monoclinic hafnium oxide (#14), Sn substituting for Hf next to a Cu interstitial defect, charge 0, spin 1/2, about C1 symmetry, nucleus: Hf with 7 O at 2.02 to 2.26 Å, 3.91 Å from the atom with the most spin
functional: r2SCAN on HSE06 geometries
remark: hardly checked against measurements for such a metal; this charge is never the stable one; the isotropic part lacks core polarization
¹⁷⁷Hf Fermi contact hyperfine interaction: 5.83 MHz
¹⁷⁷Hf anisotropic hyperfine parameter b (A∥ = a + 2b): 0.78 MHz